monoclinic BaAcPd2P2 in P21, #4, (001) surface plane / DFT (r2SCAN) / surface energy σ: 0.84 J/m²
orthorhombic thorium diselenide in Pnma, #62, (100) surface plane / r²SCAN+rVV10 / surface energy σ: 0.75 J/m²
tetragonal CsCaPt5Sb2 in P4/mmm, #123, (001) surface plane, another cut / r²SCAN+rVV10 / surface energy σ: 0.65 J/m²
orthorhombic IrBe in Cmcm, #63, (021) surface plane / DFT (PBE) / surface energy σ: 2.31 J/m²
CaAu in Pnma, (001) surface / DFT (PBE) / surface energy σ: 0.64 J/m²
MgNiSi in Pnma, (101) surface, no spin / DFT (r2SCAN) / surface energy σ: 1.18 J/m²
tetragonal ZrGeSb in P4/nmm, #129, (001) surface plane / r²SCAN+rVV10 / surface energy σ: 1.08 J/m²
trigonal Mg2HfNb6O11 in P-3m1, #164, (0001) surface plane / DFT (r2SCAN) / surface energy σ: 1.93 J/m²